Calculated properties

Crystal & Space group & System & Method & Remark & Cu–Si stretching force constant for the 3 nearest Si neighbors [eV/Å²] & Bond-stretching force constant k between Cu and its 4th closest Si atom [eV/Å²] \\
\hline
3C-SiC & F-43m & Cu on C's site, charge +2, 1 unpaired electron & PBEsol & rough, as its electronic state depends on the k-points; sensitive to a small gap between the defect's levels & 9.0 & 8.5 \\